{"formula": "SiH3Cl adsorbed on the clean Ir(111) surface", "case": "coverage 0.98 per nm², reacted: split into SiCl (on Ir) and 3 × H (on Ir), 3 Si-H bonds opened", "xc": "vdW-DF2", "shortest bond from adsorbate Si to surface Ir [Å]": 2.32}
{"formula": "CH3I_ads on molybdenum (321)", "xc": "detailed balance with unit sticking on RPBE//rev-vdW-DF2", "remark": "the same calculation in rev-vdW-DF2 missed its lab check on binding energies", "log10 of the desorption rate constant in s⁻¹ (200 °C)": 8.6, "log10 of the desorption rate constant in s⁻¹ (300 °C)": 9.7, "log10 of the desorption rate constant in s⁻¹ (400 °C)": 10.4}
{"formula": "the gas-phase dissociation PMe2(NEt2) → PMe2 + NEt2", "xc": "B2GP-PLYP-D3(BJ)//ωB97X-D3(BJ)", "remark": "not checked against measurements", "bond dissociation energy at 0 K [eV]": 2.89}
{"formula": "gas-phase reaction Ru(chd)(CO)2 + Si(OH)(CH3)(OSiH3)2 → RuH(OSi(CH3)(OSiH3)2)(chd)(CO)2", "case": "second reactant: a molecular model of a silanol beside a methyl; surface modeled: a low-k organosilicate; chd: 1,3-cyclohexadiene", "xc": "ωB97X-D3(BJ)", "Hirshfeld charge on the Ru in the first reactant [e]": 0.30, "H-O distance (reacting bond in the second reactant) [Å]": 0.96, "H-O Mayer bond order (reacting bond in the second reactant)": 0.93}
{"formula": "diamond cubic elemental silicon", "case": "substitutional Ir impurity, best-case growth conditions for incorporation, μ_Ir = -1.78 eV and μ_Si = 0 eV with the elemental standard states as zero", "xc": "r²SCAN with HSE06 band edges", "remark": "not checked against measurements", "formation energy with Fermi level at valence band top (charge +1) [eV]": 1.68, "formation energy with Fermi level at valence band top (charge 0) [eV]": 2.30, "formation energy with Fermi level in mid gap [eV]": 2.25}
{"formula": "W(110)/amorphous Al2O3/W(110) with an excess of 6.2 O atoms nm⁻²", "case": "W atom (bonded to 1 O at 2.14 Å and 8 W at 2.63 to 3.12 Å; in the electrode's outer plane) in a stack", "xc": "LAK ΔSCF on r²SCAN geometries", "remark": "atoms' shifts narrowly missed their lab check; one small model of the interface; the stack has a lower, rebuilt form", "core-level W 4f7/2 binding energy (from the Fermi level, calibrated to one measured line) [eV]": 31.20, "core-level W 4f binding-energy shift (relative to the mean line inside the electrode) [eV]": 0.01}
{"formula": "C2H2 adsorbed on the clean Rh(111) surface", "case": "undissociated, 1.01 molecules/nm²", "xc": "rev-vdW-DF2", "remark": "the same calculation in r2SCAN+rVV10 missed its lab check", "adsorption energy (negative if bound) [eV]": -2.84}
{"formula": "initially bare m-HfO2(-111) at an oxygen replacement density of 10.7 nm⁻², with 2 F taking the place of each O", "case": "simulation cell with a 1.31 nm² cross-section parallel to the surface", "xc": "r²SCAN+rVV10", "remark": "a rebuilt layer, which a real surface needn't reach", "mean Bader charge (added F bonded to 2 Hf) [e]": -0.74, "mean F-Hf bond length (added F bonded to 2 Hf) [Å]": 2.104}
{"formula": "bare C54-phase TiSi2(001)", "case": "Si atom (in SiH2; bonded to 2 H, and to 2 Si and Ti of the surface) of reacted SiH2Cl2 (split into SiH2 (on Si and Ti) and 2 × Cl (on Ti)), 0.64 nm⁻² coverage", "xc": "r²SCAN ΔSCF on r²SCAN+rVV10 geometries", "remark": "its lab check passed, but had no case like this; the thin slab distorts; the surface is metastable, as it has a lower form; other products may be lower", "core-level Si 2p3/2 binding energy (from the Fermi level, calibrated to one measured line) [eV]": 99.39, "core-level Si 2p3/2 binding-energy shift (relative to the substrate's own line) [eV]": 0.42, "initial-state part of the Si 2p3/2 shift (relative to the substrate's own line) [eV]": 0.21, "final-state (screening) part of the Si 2p3/2 shift (relative to the substrate's own line) [eV]": 0.21}
{"formula": "bare (110) face of tungsten", "case": "reaction [C2H5O]* + Hf(NMe2)4 → NMe2* + [C2H5O]Hf(NMe2)3 (Hf(NMe2)4 = tetrakis(dimethylamido)hafnium) at a full inhibitor layer of ethanol (bound by EtOH → C2H5O* + ½ H2; 6.7 per nm²), less one molecule per cell,, cell footprint 1.48 nm², gas pressure set to 10 Pa", "xc": "transition-state theory on optB88-vdW//r²SCAN+rVV10", "remark": "not checked against measurements; from a constrained structure, not a true saddle; its electronic state is in doubt; the reference layer relaxed to a lower form; with estimated vibrations", "log10 of the rate constant of the reaction from the adsorbed state in s⁻¹ (250 °C)": -25.8}
{"formula": "OH-covered anatase TiO2(001) with 4.7 nm⁻² on-top OH, after one-for-one Br-for-OH exchange of 0.8 OH nm⁻²", "case": "simulation cell with a 1.28 nm² cross-section parallel to the surface", "xc": "HSE06//r²SCAN+rVV10", "remark": "a rebuilt layer, which a real surface needn't reach", "shift of the vacuum level from the unmodified surface (against the potential deep in the slab) [eV]": 0.31}
{"formula": "SiHMe3 adsorbed on bare monoclinic ZrO2(-111)", "case": "coverage 0.75 per nm², reacted: split into SiC3H9 (on O) and H (on Zr), 1 Si-H bond opened", "xc": "ωB97M-V//r²SCAN+rVV10", "remark": "not checked against measurements; other products may be lower", "reactive adsorption energy from the gas (negative if exothermic) [eV]": -1.60}
{"formula": "interstitial Zn in amorphous InGaZnO4", "case": "charge state +2, E_F at midgap, averaged over the lowest-energy site of each cell", "xc": "HSE06 on r²SCAN geometries", "remark": "not checked against measurements; a learned potential made the glass", "solution energy (against a free Zn atom) [eV]": -4.23}
{"formula": "Ru (elemental ruthenium)", "sg": "P6_3/mmc, no. 194", "case": "(10-10) facet, 16.4 Å thick slab, relaxed (1×1) surface, cleaved between atomic layers 1.56 Å apart, Ru atom 2.22 Å below the topmost atom", "xc": "r2SCAN", "remark": "r2SCAN probably overstates the clean faces' magnetism", "outward displacement from the bulk site [Å]": 0.02, "lateral displacement from the bulk site [Å]": 0.00, "Bader charge [e]": 0.06, "shortest Ru-Ru distance [Å]": 2.601, "atomic magnetic moment [μB]": 0.03}
{"formula": "Hf(NEt2)4 adsorbed on α-cristobalite SiO2(101) with 2.4 OSiMe3 and 2.4 OH per nm²", "case": "coverage 0.61 per nm², intact", "xc": "rev-vdW-DF2//r²SCAN+rVV10", "remark": "not checked against measurements; one of several forms of this termination", "adsorption energy (negative if bound) [eV]": -0.76}
{"formula": "polar orthorhombic (Pca21) Hf0.5Zr0.5O2 with La on 6.25% of the cation sites and compensating vacancies on 1.56% of the O sites", "case": "in-plane lattice fixed to the polar phase's (001) plane at -1% biaxial strain, most stable orientation of this phase, one Hf15Zr15La2O63 special quasirandom structure", "xc": "r2SCAN", "remark": "not checked against measurements", "shortest edge of the pseudocubic cell [Å]": 5.027, "middle edge of the pseudocubic cell [Å]": 5.157, "longest edge of the pseudocubic cell [Å]": 5.245}